r2SCAN gives W2RuB2 (Pnnm) an EFG Vzz (Ru) of 6.90 ×10²¹ V/m², a η of the EFG at Ru of 0.44, an absolute value of the nuclear quadrupole coupling constant of ruthenium of 76.8 MHz and a highest zero-field quadrupole resonance frequency of the Ru nuclei of 22.2 MHz.
r²SCAN+U predicts that FeGeMoO6 (P4_2nm) has an EFG Vzz (Mo) of 8.99 ×10²¹ V/m², a η of the EFG at Mo of 0.75, an absolute value of the nuclear quadrupole coupling constant of molybdenum of 4.78 MHz and a highest zero-field quadrupole resonance frequency of the Mo nuclei of 1.32 MHz.
r2SCAN gives La3Rh4Pb13 (Pm-3n) an EFG Vzz (La) of 7.13 ×10²¹ V/m², a η of the EFG at La of 0.00, an absolute value of the nuclear quadrupole coupling constant of lanthanum of 35.5 MHz, a highest zero-field quadrupole resonance frequency of the La nuclei of 7.62 MHz, an EFG Vzz (Rh) of 2.82 ×10²¹ V/m² and a η of the EFG at Rh of 0.00.
r2SCAN predicts that W2Mn2Fe2GaAl (P-4m2) has an EFG Vzz (Ga) of 0.89 ×10²¹ V/m², a η of the EFG at Ga of 0.00, an absolute value of the nuclear quadrupole coupling constant of gallium of 3.66 MHz, a highest zero-field quadrupole resonance frequency of the Ga nuclei of 1.83 MHz, an EFG Vzz (Al) of 0.24 ×10²¹ V/m² and a η of the EFG at Al of 0.00.
r2SCAN gives Pd3AgAu4 (C2/m) an EFG Vzz (Ag) of 2.01 ×10²¹ V/m² and a η of the EFG at Ag of 0.06.
r²SCAN+U+rVV10 predicts that NiPd2I6 (C2/m) has an EFG Vzz (Ni) of 10.1 ×10²¹ V/m², a η of the EFG at Ni of 0.07, an absolute value of the nuclear quadrupole coupling constant of nickel of 39.7 MHz and a highest zero-field quadrupole resonance frequency of the Ni nuclei of 19.9 MHz.
r2SCAN gives Ag4Au7Ge (P-1) an EFG Vzz (Ge) of 12.1 ×10²¹ V/m², a η of the EFG at Ge of 0.29, an absolute value of the nuclear quadrupole coupling constant of germanium of 57.3 MHz and a highest zero-field quadrupole resonance frequency of the Ge nuclei of 9.48 MHz.
r2SCAN gives LaYFe2Si2 (P4mm) an EFG Vzz (Fe) of -1.45 ×10²¹ V/m² and a η of the EFG at Fe of 0.48.